Pb$_{2}$ZrTiO$_{6}$ in #25
functional: SevenNet-l3i5+D3(BJ) (machine-learned potential)
formation energy from the elements: -2.42 eV atom⁻¹

CrAlF$_{5}$ in #71
functional: RPBE
remark: doubtful: it includes the strain energy of another functional's geometry
formation energy from the elements: -2.85 eV atom⁻¹

Cu$_{6}$GaBi in #25
functional: PET-OMat-S (machine-learned potential)
formation energy from the elements: 0.07 eV atom⁻¹

CdMgTe$_{2}$ in #156
functional: PET-OMat-S (machine-learned potential)
formation energy from the elements: -0.67 eV atom⁻¹

Ca$_{3}$ZnO$_{4}$ in #221
functional: DFT-PBEsol
formation energy from the elements: -2.58 eV atom⁻¹

GePdNi$_{2}$Si$_{4}$ in #6
functional: DFT-PBE
formation energy from the elements: -0.17 eV atom⁻¹

Fe2Co3Ni3 in P4mm
functional: MACE-MPA-0 (machine-learned potential)
formation energy from the elements: -0.03 eV atom⁻¹

Bi$_{2}$Pb$_{2}$O$_{7}$ in #227
functional: MACE-MPA-0 (machine-learned potential)
formation energy from the elements: -1.14 eV atom⁻¹

ScGaAlN$_{3}$ in #156
functional: DFT-PBE
formation energy from the elements: -0.97 eV atom⁻¹

AgYOS in #25
functional: SevenNet-0+D3(BJ) (machine-learned potential)
formation energy from the elements: -1.67 eV atom⁻¹

Cd$_{2}$Hg$_{3}$S$_{3}$Se$_{2}$ in #160
functional: MACE-MPA-0 (machine-learned potential)
formation energy from the elements: -0.36 eV atom⁻¹

TeMo$_{3}$O$_{12}$ in #6
functional: DFT-PBE
remark: doubtful: it includes the strain energy of another functional's geometry
formation energy from the elements: -1.45 eV atom⁻¹

BaCa$_{2}$Fe$_{6}$O$_{12}$ in #174
functional: PBE+U
formation energy from the elements: -2.15 eV atom⁻¹

Mo$_{2}$SSe$_{3}$ in #156
functional: rVV10
remark: doubtful: it includes the strain energy of another functional's geometry
formation energy from the elements: -0.66 eV atom⁻¹

CoPt2Ni in Cmmm
functional: DFT-PBE
formation energy from the elements: -0.09 eV atom⁻¹

Zn$_{2}$HfGeO$_{6}$ in #146
functional: DFT-PBE
remark: doubtful: it includes the strain energy of another functional's geometry
formation energy from the elements: -2.01 eV atom⁻¹

Au$_{4}$NBr in #215
functional: DFT-PBEsol
formation energy from the elements: 0.57 eV atom⁻¹

Nb$_{2}$MoRu$_{3}$Si$_{3}$ in #38
functional: DFT-r2SCAN
formation energy from the elements: -0.59 eV atom⁻¹

Ag₂PbPBr in Cmmm
functional: PW91
remark: doubtful: it includes the strain energy of another functional's geometry
formation energy from the elements: 0.05 eV atom⁻¹

Na4Mg2CS2 in P4/mmm
functional: DFT-r2SCAN
formation energy from the elements: -0.28 eV atom⁻¹

RuNbO$_{4}$ in #65
functional: revPBE
remark: doubtful: it includes the strain energy of another functional's geometry
formation energy from the elements: -1.64 eV atom⁻¹

Cd$_{4}$ZnSe$_{5}$ in #44
functional: DFT (LDA)
remark: doubtful: it includes the strain energy of another functional's geometry
formation energy from the elements: -0.52 eV atom⁻¹

Cd$_{3}$MgSn$_{2}$O$_{8}$ in #6
functional: DFT-PBE
remark: doubtful: it includes the strain energy of another functional's geometry
formation energy from the elements: -1.44 eV atom⁻¹

Pr2MnGe2 in P4/mbm
functional: DFT-PBE
formation energy from the elements: -0.53 eV atom⁻¹

LiAlHf$_{2}$O$_{6}$ in #25
functional: DFT-PBE
formation energy from the elements: -2.90 eV atom⁻¹

thortveitite (Sc$_{2}$Si$_{2}$O$_{7}$) in #12
functional: DFT-PBE
remark: doubtful: it includes the strain energy of another functional's geometry
formation energy from the elements: -3.19 eV atom⁻¹

SrBaF$_{4}$ in #123
functional: DFT-PBEsol
formation energy from the elements: -3.91 eV atom⁻¹

Au$_{3}$In$_{3}$N$_{2}$Bi$_{2}$ in #99
functional: DFT-PBEsol
formation energy from the elements: 0.46 eV atom⁻¹

Tl$_{6}$AsSbO$_{6}$ in #8
functional: DFT-PBE
formation energy from the elements: -0.85 eV atom⁻¹

NbTiSi$_{2}$ in #65
functional: DFT-PBEsol
formation energy from the elements: -0.50 eV atom⁻¹

MoReS$_{4}$ in #187
functional: DFT-PBE
remark: doubtful: it includes the strain energy of another functional's geometry
formation energy from the elements: -0.62 eV atom⁻¹

ReTe$_{2}$ in #194
functional: DFT (LDA)
remark: doubtful: it includes the strain energy of another functional's geometry
formation energy from the elements: 0.20 eV atom⁻¹